Compound, Symmetry, Theory, Result
In2Ga2Se3Te, P3m1, MACE-MPA-0+D3(BJ) (machine-learned potential), single-crystal elastic constant C44 9.87 GPa; ν (Hill average) 0.274
Ga5AlN6, R3, PET-OMat-S (machine-learned potential), "single-crystal elastic constant C44 100.8 GPa; ν (Hill average) 0.226; theoretical Vickers hardness (H_v, empirical model) 17.34 GPa"
ordered Cd0.8Hg0.2Te, R3m, MACE-MPA-0 (machine-learned potential), single-crystal elastic constant C44 10.49 GPa
Be2YNbSi2, P-3m1, PET-OMat-S (machine-learned potential), single-crystal elastic constant C44 116.6 GPa